First-principles data

With r2SCANh, we obtain for triclinic Mo6La3PbO24 (#1) a V/N of 15.0 Å3/atom.